DFT (PBEsol) predicts that Pb incorporated on the Na sublattice (site 1 of 3) in sodium uranium fluoride Na₂UF₆ (P-3, #147) (1 in 8) has a net spin moment of the cell of 9 μB and a largest spin moment on one atom of 1.928 μB.
HSEsol gives the barium iron bismuth oxide Ba₃Fe₂BiO₉ (P-3m1, #164) a largest spin moment on one atom of 3.934 μB.
DFT (PBEsol) gives Co incorporated on the Pd sublattice in intermetallic Fe₃Pd₄Ni (C2/m, #12) (1 in 16) a lattice constant a of 5.322 Å, a lattice constant b of 5.323 Å, a lattice constant c of 7.773 Å, a mean distance from the doped site to its 12 nearest neighbours of 2.581 Å and a change in volume per atom of -1.061 %.
GAM gives a neutral In monovacancy in gold indium germanide Au₅InGe (P4/mmm, #123) (28-atom cell, from the pure elements) (remark: doubtful: it includes the strain energy of another functional's geometry) a formation energy of 0.6 eV.